## Co3Ni (Fm-3m), double counting: fixed, bands: r2scan, kelvin: 600
r2SCAN+DMFT at 600 K with a fixed double counting results
magnetic-ion contribution to the states at the poorer edge of the DMFT gap (0 if there is no gap or a wide band sets it): 0.00 %